Within HSE, Ba$_{2}$YPoO$_{6}$ (R-3, rhombohedral) is found to have a calculated least direct gap of 2.31 eV.